Simulation summary

Q: What does HSE06-D3(BJ)//r2SCAN+rVV10 give for the etch step (*Ge)SiBr3 + HCl(g) → *GeH + SiBr3Cl(g) (HCl breaking the last Si-Ge back bond) on Ge(111), with one H on each top Ge atom (1.25 nm² cell) (remark: r2SCAN+rVV10 missed its lab check on barriers)?
A: The E_a (from the adsorbed state) is 2.22 eV, the transition-state energy minus the sum of the isolated reactant energies is 1.97 eV, the reverse barrier from the adsorbed products is 2.32 eV and the effective activation energy E_a,eff (largest rise from any state to any subsequent state, desorption included) is 2.22 eV.

Q: What does HSE06-D3(BJ)//r2SCAN+rVV10 give for the reaction Sn-O-H* + SiH3(NiPr2) → Sn-O-SiH3* + HNiPr2 (next cycle's ligand exchange; following O-H* + SnCl4 → O-SnCl3* + HCl and then O-SnCl3* + H2O → O-SnCl2(OH)* + HCl and then O-SnCl2(OH)* + H2O → O-SnCl(OH)2* + HCl and then O-SnCl(OH)2* + H2O → O-Sn(OH)3* + HCl; the grafted Sn is bonded to one O and one OH of the surface) on α-cristobalite SiO2(101) slab with 4.9 single Si–OH groups per square nanometer of surface (slab area 1.63 nm² per cell) (remark: r2SCAN+rVV10 missed its lab check on barriers; a barrierless path may exist; the starting surface has a lower form)?
A: The activation energy E_a measured from the adsorbed state is 0.18 eV and the energy of the activated complex with the isolated reactants taken as zero is -0.63 eV.

Task: estimate the RPBE//r2SCAN+rVV10 result for the reaction Sb(CH3)3(g) → Sb(CH3)2* + CH3* (dissociative adsorption) at the two atoms of one dimer (bare Si and bare Si) on silicon (001)-2x1 passivated with hydrogen except at the sites involved (slab area 2.36 nm² per cell) (remark: r2SCAN+rVV10 missed its lab check on barriers).
Answer: activation energy E_a measured from the adsorbed state 1.30 eV, energy of the activated complex with the isolated reactants taken as zero 0.82 eV and activation barrier for the reverse reaction 2.86 eV

Q: What does RPBE//r2SCAN+rVV10 give for the etch step (*N)2SiF2 + PF3(g) → (*N)SiF3 + *N(PF2) (PF3 breaking the Si-N back bond; once the site has reacted with 1 HF; the site also has a dative bond to *NH2) on β-Si3N4(0001) with a mixed termination of 6.0 NH2 nm⁻² and 6.0 NH nm⁻² (supercell cross-section 1.50 nm²) (remark: r2SCAN+rVV10 missed its lab check on barriers; other bonds change too)?
A: The E_a (from the adsorbed state) is 3.08 eV, the transition-state energy minus the sum of the isolated reactant energies is 3.10 eV and the activation energy E_a of the reverse reaction from an intermediate is 1.48 eV.